mTASK run on Rb2SCl6 (space group Fm-3m) finished: hole mass (harmonic mean over directions) = 2.590 m_e